First-principles data

- Ta(O)(OH)₂(OTa(O)(OH)₂) → Ta(O)(OH)₂(OP(O)(OH)₂) step in water (H₃PO₄ consumed, Ta(O)(OH)₃ produced), 1 M undissociated species in pure water, implicit solvent only: ωB97M-V/SMD//B3LYP-D4 (remark: checked against only a few measurements) Δ_rG(25 °C) 1.4 kJ mol⁻¹, reaction electronic energy 3.3 kJ mol⁻¹
- aqueous reaction H15FSi10 (SMILES F[Si]12[SiH2][SiH]3[SiH2][SiH]([SiH2][SiH]([SiH2]3)[SiH2]1)[SiH2]2) + H2O → H17FOSi10 (SMILES O[Si]1(F)[SiH2][SiH]2[SiH2][SiH]([SiH3])[SiH2][SiH]([SiH2]2)[SiH2]1), 1 M undissociated species in pure water, implicit solvent only: DLPNO-CCSD(T)/CBS//B3LYP-D4 plus ωB97M-V/SMD solvation (remark: checked against only a few measurements) Δ_rG(25 °C) -49.3 kJ mol⁻¹